Computed values

At the HSE06 hybrid DFT level, Ba3Sc2ZrS5O4 (P1) shows an enthalpy of formation of -2.56 eV/atom.

As measured, BeCl4Li2 (phase not stated) has a formation enthalpy of -1320 kJ/mol (298 K). At the DFT (PBEsol) level, BeCl4Li2 (No. 121) shows an enthalpy of formation of -1.71 eV/atom.